Task: estimate the r²SCAN result for an O atom (bonded to 2 Ga and 1 Zn; 3.00 Å from the defect) at an O vacancy with one H 2.6 Å away (charge -1; as H on metal; the missing O was bonded to 4 Zn; the metals nearest to the vacant site are Zn at 1.5 Å, Zn at 1.6 Å, Zn at 1.8 Å, Zn at 2.1 Å and Zn at 3.5 Å) in amorphous Ga-Zn-O with Ga:Zn = 1:2 (remark: such values missed their lab check; a learned potential made the glass; metals trap two of the electrons, and in HSE06 such forms are almost never as stable as charge +1).
Answer: oxygen-17 quadrupolar coupling C_Q 5.07 MHz and asymmetry η_Q of the quadrupole coupling tensor 0.85